DFT results

Task: estimate the r2SCAN+U result for sarcopside-type Ni3(PO4)2 (space group P21/c).
Answer: energy gain of the most stable altermagnetic configuration over the lowest non-altermagnetic one 0.0 meV per magnetic atom

Task: estimate the r2SCAN+U+rVV10 result for hexagonal cobalt monoxide.
Answer: energy gain of the most stable altermagnetic configuration over the lowest non-altermagnetic one -35.8 meV per magnetic atom